Q: What does r2SCAN+rVV10 give for trisilylamine adsorbed on bare Ge(100), with buckled dimers (p(2×2)) (associative (non-dissociative) adsorption at 0.78 nm⁻²) (remark: this method missed its lab check; at best metastable, as a reacted form is lower in r2SCAN+rVV10)?
A: The binding energy to the surface (negative if bound) is -0.80 eV.

Task: estimate the rev-vdW-DF2 result for surface-bound SiCl4 on silicon-terminated C54-TiSi2(111) (remark: this method missed its lab check).
Answer: ΔE_ads (negative for stable adsorption) -0.38 eV and ΔEf (vs. HCl(g), SiH4(g), H2(g)) -3.54 eV

Task: estimate the DFT-r2SCAN result for tungsten (W) (space group Im-3m) ([100] compression with full transverse and shear relaxation).
Answer: ΔV/V0 at a compressive strain of 0.8% -0.4 %, ΔV/V0 at a compressive strain of 2% -0.9 %, ΔV/V0 at a compressive strain of 4% -1.9 %, ΔV/V0 at a compressive strain of 6% -2.6 %, ΔV/V0 at a compressive strain of 8% -3.4 % and ΔV/V0 at a compressive strain of 10% -3.8 %

Q: What does ωB97M-V//ωB97X-D3(BJ) give for O loss from MoOCl3⁺ to give MoCl3⁺ in the gas phase (remark: not checked against measurements)?
A: The 0 K dissociation energy is 6.07 eV.

Task: estimate the LAK on r2SCAN geometries result for an H atom (of a hydroxyl; nearest O at 0.989 and 1.83 Å; its O has Zn at 1.99 Å (which has 4 O), Zn at 2.13 Å (4 O), In at 2.29 Å (6 O)) at interstitial H (charge +1; as a hydroxyl; nearest metals Zn at 2.5 Å, Zn at 2.5 Å, In at 2.7 Å, In at 2.9 Å and Zn at 3.1 Å) in amorphous In-Zn oxide (In:Zn = 1:2) (remark: such values missed their lab check, which had only other elements; a learned potential made the glass; includes a lasting rearrangement of the glass).
Answer: ²H quadrupole coupling C_Q (eQV_zz/h) 0.222 MHz and electric field gradient asymmetry parameter 0.05

Q: What does ωB97M-V/SMD//B3LYP-D4 with no outer waters give for aqueous [TiCl(OH)3(H2O)2] (distorted octahedral, singlet)?
A: The Ti partial atomic charge (IAO) is 1.41 e, the chlorine ligand partial charge from intrinsic atomic orbital analysis is -0.61 e, the IAO charge per coordinated OH group (avg.) is -0.36 e, the mean IAO partial charge on the H₂O ligands is 0.14 e and the q_IAO(most positive H) is 0.433 e.

Task: estimate the PBEsol on HSE06 geometries result for the N_O-F_O associate in β-gallia (charge +1, spin 1/2, on the O site with 3 Ga at a mean 1.91 Å and the O site with 3 Ga at a mean 1.87 Å, about C1 symmetry, nucleus: N with 3 Ga at 1.89 to 1.93 Å, part of the defect and with the most spin).
Answer: ¹⁴N Fermi contact hyperfine constant 25.5 MHz, nitrogen-14 anisotropic hyperfine parameter (A∥ − a)/2 37.4 MHz, ¹⁴N nuclear quadrupole coupling constant 3.40 MHz and site spin magnetisation (Voronoi-cell integration) 0.797 electrons

Q: What does transition-state theory on rev-vdW-DF2//r2SCAN+rVV10 give for the reaction [C5H7O2]* + HfCl4 → Cl* + [C5H7O2]HfCl3 at a full inhibitor layer of acetylacetone (enol) (bound by Hacac + NH2* → C5H7O2* + NH3; 3.4 per nm²), less one molecule per cell, on amorphous Si3N4 with 4.3 NH2 and 4.3 NH per nm² (1.16 nm² cell, gas at 10 Pa) (remark: not checked against measurements; an unconfirmed saddle; its edge-sharing tetrahedra may be unusually reactive; one patch of a glass that a learned potential made; the separated products may be too high; the slab has a lower form; with estimated vibrations)?
A: The lg(r_net / s⁻¹) per site, competing pathways excluded, T = 150 °C is -11.0, the lg(r_net / s⁻¹) per site, competing pathways excluded, T = 250 °C is -8.1 and the lg(r_net / s⁻¹) per site, competing pathways excluded, T = 350 °C is -7.1.

Q: What does DFT-HSE06 give for the V_O-V_In associate in bixbyite indium sesquioxide (space group Ia-3) (ground-state configuration in each charge state) (remark: not checked against measurements)?
A: The lowest of the three principal elastic dipole components, charge -1, Fermi level pinned to the VBM (positive = lattice dilation) is 0.4 eV, the elastic dipole P_mid (intermediate eigenvalue, positive for outward expansion of the crystal), charge -1, EF = VBM is 6.3 eV and the highest principal component of the elastic dipole tensor, P_max (charge state -1, Fermi level at the valence band maximum, positive for expansion of the host) is 7.3 eV.

Q: What does DFT-r2SCAN give for a Zn atom (neighbours O at 1.91, 1.97, 1.97 and 2.07 Å; nearest metal In at 2.93 Å; 2.52 Å from the defect) at interstitial H (charge +1; as a hydroxyl; nearest metals Zn at 2.5 Å, Ga at 2.7 Å, In at 2.8 Å, Zn at 2.9 Å and Zn at 3.0 Å) in amorphous InGaZnO4 of low density (5.53 g/cm³) (remark: not checked against measurements; a learned potential made the glass; without the cell's charged background, about 0.2 eV higher per unit of positive charge; with the core hole its sign may differ)?
A: The Zn 1s XPS binding energy shift (initial-state approximation) referenced to the mean of all Zn sites in the defect-free film is 0.41 eV and the initial-state chemical shift of the Zn 1s XPS binding energy from the same atom's defect-free value is 0.43 eV.

Task: estimate the RPA+rSE@PBEsol//r2SCAN+rVV10 result for Hf(NMe2)4 adsorbed on Si0.5Ge0.5(100)-(2×1), with one H on each dimer atom (associative (non-dissociative) adsorption at 0.82 nm⁻²) (remark: not checked against measurements; one random arrangement of the alloy).
Answer: binding energy to the surface (negative if bound) -0.68 eV

Task: estimate the transition-state theory with Eckart tunneling on PW6B95-D3(BJ)//ωB97X-D3(BJ) result for the gas-phase oxygen transfer CoCp(CO) + N2O → CoOCp(CO) + N2 (remark: the same calculation in ωB97M-V missed its lab check on rates; part of the path wasn't followed, so the barrier may be higher).
Answer: log10(k∞/cm³ molecule⁻¹ s⁻¹) at 100 °C -26.7, log10(k∞/cm³ molecule⁻¹ s⁻¹) at 200 °C -23.9, log10(k∞/cm³ molecule⁻¹ s⁻¹) at 300 °C -22.1 and log10(k∞/cm³ molecule⁻¹ s⁻¹) at 400 °C -20.8

Task: estimate the r2SCAN+rVV10 result for MoO2Cl2 adsorbed on a full inhibitor layer of butanal (bound by butanal → C4H7O* + ½ H2; 5.6 per nm²), less one molecule per cell, on clean TiN(100) (A = 1.78 nm² per cell).
Answer: shortest distance from the molecule's Cl to the surface's Ti 2.70 Å, smallest separation between an Mo atom of the molecule and an O atom of an inhibitor 2.16 Å, shortest distance from the molecule's O to the surface's Ti 1.86 Å, vertical position of the precursor's Mo atom relative to the topmost non-hydrogen atom of the unperturbed layer, positive above -3.4 Å and Q_Bader(adsorbate) -0.67 e

Q: What does r2SCAN+rVV10 give for mono-H-terminated Si(100)-(2×1) (one H bonded to each dimer atom) following adsorption of 2.5 HCl per nm² (surface area of 1.18 nm² per cell) (remark: a rebuilt layer, which a real surface needn't reach)?
A: The Bader charge state (average net charge) of newly added Cl attached to 1 Si is -0.78 e and the ⟨d(Cl–Si)⟩ for added Cl bonded to 1 Si is 2.065 Å.

Task: estimate the r2SCAN+rVV10 result for Fe-substituted m-phase HfO2 (P21/c) with a Fe cation fraction of 12.5% and a compensating O-vacancy fraction of 3.12% (0 GPa, Hf28Fe4O62 quasirandom supercell, single configuration).
Answer: ⟨Z*⟩ of Fe 3.65 e, ⟨Z*⟩ of Hf 5.13 e and ⟨Z*⟩ of O -2.55 e

Q: What does transition-state theory on HSE06-D3(BJ)//r2SCAN+rVV10 give for the reaction SiHCl3(g) → SiHCl2* + Cl* (dissociative adsorption) at the two atoms of one dimer (bare Si and bare Si) on Si(001)-(2×1) with spectator H adatoms and a single Ga atom buried directly below the reaction site (A = 2.36 nm² per surface cell) (remark: r2SCAN+rVV10 missed its lab check on barriers)?
A: The log10(rate/s⁻¹) per free site from the gas at 1 Torr, 400 °C is 0.9, the log10(rate/s⁻¹) per free site from the gas at 1 Torr, 600 °C is 1.1, the log10(rate/s⁻¹) per free site from the gas at 1 Torr, 800 °C is 1.2, the log10(rate/s⁻¹) per free site from the gas at 1 Torr, 1000 °C is 1.4, the log10 k (s⁻¹) for barrier crossing from the adsorbed state, 400 °C is 8.1 and the log10 k (s⁻¹) for barrier crossing from the adsorbed state, 600 °C is 9.0.